Simulation summary

GGA-PBEsol gives Ag3TiF7 (space group Cm) a me* of 0.72 m0.
AK13 predicts that TiPd2O6 (space group P-31m) has a me* of 0.70 m0.
GGA-PBEsol gives InGaS2Te (space group Cc) a me* of 0.20 m0.
SOGGA gives BiSc3In2N6 (space group P3m1) a me* of 0.43 m0.
GLLB-SC gives Be2SnSiP4 (space group I-4) a me* of 0.33 m0.
TASK gives GeZr2S3Se3 (space group P3m1) a me* of 0.48 m0.
r2SCAN+rVV10 gives Sr2MnZnO2S2 (space group Cm) a me* of 0.29 m0.
HLE17 gives Ba2CaZnO4 (space group Cmmm) a me* of 0.46 m0.
vdW-DF2 gives Rb2Li2OBr2 (space group I4/mmm) a me* of 0.36 m0.
r²SCAN gives PbZnTe2 (space group P-4m2) a me* of 0.80 m0.
rev-vdW-DF2 predicts that Tl2HfCl2Br4 (space group C2/m) has a me* of 1.33 m0.
DFT-LDA predicts that ScAlPAs (space group P-4m2) has a me* of 0.46 m0.